At the r2SCAN-L level, tetragonal intermetallic MnFeNi2 in P4/mmm shows a density of states within about 0.4 eV of the Fermi level of 0.850 states/eV per atom and a largest spin moment on one atom of 3.291 μB.
At the LDA level, a Co atom occupying a Cu lattice site (CoCu) in tetragonal intermetallic CuGa5 in I4/mcm (sublattice concentration 1/4) shows a density of states within about 0.4 eV of the Fermi level of 0.260 states/eV per atom.
At the SCAN+rVV10 level, tetragonal intermetallic Zr2Ru3In in P4/mmm shows a density of states within about 0.4 eV of the Fermi level of 0.376 states/eV per atom.
According to PBEsol, a neutral Ni vacancy (4-fold site) in Ni2HfGe2 in P4/nmm (40-atom cell) has a density of states within about 0.4 eV of the Fermi level of 0.435 states/eV per atom.
According to r2SCAN, a N atom occupying a Se lattice site (NSe) (site 1 of 2) in hexagonal niobium(IV) selenide (NbSe2) in P63/mmc (dopant: N, 12.5%) has a density of states within about 0.4 eV of the Fermi level of 0.485 states/eV per atom.
At the LDA level, a neutral Ta vacancy (next to 4 Mo and 10 Ta) in Ta3Mo in P4/nmm (32-atom cell) shows a density of states within about 0.4 eV of the Fermi level of 1.118 states/eV per atom.
At the r2SCAN level, a neutral missing Ga atom (VGa) (3-fold site) in rhombohedral barium gallium nitride (Ba6Ga5N) in R-3c (24-atom supercell) shows a density of states within about 0.4 eV of the Fermi level of 0.502 states/eV per atom.
According to PBEsol, a neutral W vacancy in WB4 in P63/mmc (40-atom cell) has a density of states within about 0.4 eV of the Fermi level of 0.212 states/eV per atom.
At the HSE06 level, a neutral Ni-on-Sc antisite in Sc2NiAl8 in P4/mmm (44-atom cell) shows a density of states within about 0.4 eV of the Fermi level of 0.263 states/eV per atom.
At the r2SCAN+SOC level, tetragonal intermetallic CaSc2Pd2 in P4/mbm shows a density of states within about 0.4 eV of the Fermi level of 0.784 states/eV per atom.
At the vdW-DF2 level, a Ga atom occupying a Zn lattice site (GaZn) in orthorhombic intermetallic AuCu2Zn in Pmm2 (sublattice concentration 1/8) shows a density of states within about 0.4 eV of the Fermi level of 0.286 states/eV per atom.
According to HSE06, an As atom occupying a P lattice site (AsP) in orthorhombic barium copper phosphide (BaCu2P4) in Fddd (sublattice concentration 1/24) has a density of states within about 0.4 eV of the Fermi level of 0.061 states/eV per atom.
According to vdW-DF-C09, a Ta atom occupying a Ni lattice site (TaNi) in rhombohedral trinickel carbide (dopant: Ta, 16.7%) (remark: doubtful: the average over energy may be far from the value at the Fermi level itself, and can even change the other way) has a density of states within about 0.4 eV of the Fermi level of 0.579 states/eV per atom.
At the r2SCAN level, a Ta atom occupying a Ti lattice site (TaTi) (site 2 of 2) in orthorhombic zirconium titanium carbide (Zr2Ti3C5) in Immm (sublattice concentration 1/15) shows a density of states within about 0.4 eV of the Fermi level of 0.151 states/eV per atom.
According to r2SCAN, trigonal intermetallic Ag4AlGa in P321 has a density of states within about 0.4 eV of the Fermi level of 0.279 states/eV per atom and an energy of mixing from Ag2Al and Ag2Ga in the P-62m structure of 1.187 meV/atom.
According to r2SCAN, Sn substituting for Al in Pt2Al in Pnma (1 in 8) has a density of states within about 0.4 eV of the Fermi level of 0.335 states/eV per atom.
According to r2SCAN+SOC, a neutral Al-on-Pt antisite in PtAgCuAl9 in P4mm (48-atom cell) has a density of states within about 0.4 eV of the Fermi level of 0.280 states/eV per atom.
At the HSE06 level, Co substituting for Pt in B20 PtAl in P213 (1 in 32) (remark: doubtful) shows a density of states within about 0.4 eV of the Fermi level of 0.186 states/eV per atom.
According to rev-vdW-DF2, Sb substituting for Te in Sn2S3Te in P3m1 (1 in 4) has a density of states within about 0.4 eV of the Fermi level of 0.328 states/eV per atom.
At the HSE06 level, a neutral missing Co atom (VCo) in orthorhombic dicobalt nitride (Co2N) in Pbcn (24-atom supercell) shows a density of states within about 0.4 eV of the Fermi level of 0.422 states/eV per atom.
According to r2SCAN, a Re atom occupying a Pd lattice site (RePd) (site 2 of 2) in D022 Pd3In (sublattice concentration 1/24) has a density of states within about 0.4 eV of the Fermi level of 0.541 states/eV per atom.
According to PBEsol, orthorhombic Sn4Si2Ge5N in Amm2 (two widely spaced dopants) has a density of states within about 0.4 eV of the Fermi level of 0.209 states/eV per atom.
According to rVV10, orthorhombic intermetallic Ta2Ru5Rh in Amm2 has a density of states within about 0.4 eV of the Fermi level of 1.134 states/eV per atom and an energy of mixing from TaRh3 and TaRu3 in the P63/mmc structure of -1.835 meV/atom.
According to HSE06, Ag5Cu2Al7 in P-6m2 has a density of states within about 0.4 eV of the Fermi level of 0.236 states/eV per atom.